First-principles data

Q: What does HSE give for a random alloy of Cu₂HgGe₀.₄₆₇Sn₀.₅₃₃S₄ in I4̄2m, tetragonal?
A: The calculated VBM–CBM gap is 0.9 eV.

Task: estimate the HSE result for a random alloy of Sr₂Cu₀.₇₅Pd₀.₂₅O₃ in Immm, orthorhombic.
Answer: calculated VBM–CBM gap 2.8 eV

Task: estimate the HSE result for a random alloy of AgGa(S₀.₇₅Se₀.₂₅)₂ in I4̄2d, tetragonal.
Answer: calculated VBM–CBM gap 2.0 eV

Task: estimate the HSE result for a random alloy of Sc₀.₅Y₀.₅AlO₃ in Pnma, orthorhombic.
Answer: calculated VBM–CBM gap 6.6 eV

Q: What does HSE give for a random alloy of Lu0.9Bi0.1VO4 in I41/a?
A: The calculated VBM–CBM gap is 3.8 eV.

Q: What does HSE give for a random alloy of Sr₀.₂₅Ba₀.₇₅WO₄ in I4₁/a, tetragonal?
A: The calculated VBM–CBM gap is 6.3 eV.

Task: estimate the r²SCAN result for zircon GdVO₄.
Answer: calculated VBM–CBM gap 3.4 eV

Task: estimate the r²SCAN+rVV10 result for the copper gold bromide CuAuBr₄ in C2/c, monoclinic.
Answer: calculated VBM–CBM gap 0.1 eV

Task: estimate the HSE result for a random alloy of HgSTe (Te content 61.9%) in P3₂21, trigonal.
Answer: calculated VBM–CBM gap 1.3 eV

Q: What does r²SCAN give for the barium tin oxide Ba₂Sn₃O₈ in C2/m, monoclinic?
A: The calculated VBM–CBM gap is 2.9 eV.

Q: What does r²SCAN give for rock-salt VN in Fm-3m?
A: The calculated VBM–CBM gap is 0.0 eV.
In experiments on VN (Fm-3m), the band gap is 0 eV (NaCl type, a metal, no gap).

Q: What does r²SCAN give for the zirconium molybdenum nitride ZrMoN₂ in Pnma, orthorhombic?
A: The calculated VBM–CBM gap is 0.0 eV.

Task: estimate the HSE result for a random alloy of (Y₀.₂₅Gd₀.₇₅)₂O₃ in Ia3̄, cubic.
Answer: calculated VBM–CBM gap 5.3 eV

Q: What does HSE give for a random alloy of Ba₅Nb₂Ta₂O₁₅ in P3̄m1, trigonal?
A: The calculated VBM–CBM gap is 4.2 eV.

Q: What does HSE give for a random alloy of Ni₀.₇₅Ge₀.₂₅O in Fm3̄m, cubic (remark: The cell didn't keep the structure that is given, since its atoms moved up to 1.4 Å from their sites and it was strained by 12%, so its values are those of a distorted form)?
A: The calculated VBM–CBM gap is 1.2 eV.

Q: What does HSE give for a random alloy of CuAl(Te₀.₁₀₄S₀.₈₉₆)₂ in I4̄2d, tetragonal?
A: The calculated VBM–CBM gap is 2.8 eV.